Simulation summary

Task: estimate the PBEsol result for the C interstitial in c-BN (q = -1, 1 unpaired spin) (remark: from a small supercell, whose images affect the defect strongly).
Answer: on-site IFC of C (softest axis) 12.9 eV/Å², intermediate principal on-site spring constant k_mid of carbon 60.5 eV/Å² and on-site force constant of C along the stiffest direction 77.1 eV/Å²